DFT results

Within DFT (PBEsol), O$_\text{N}$ (site 2 of 2) in Nb$_6$CN$_2$ (No. 149) (1 in 6) is found to have a ΔE$_{sub}$ of -0.87 eV.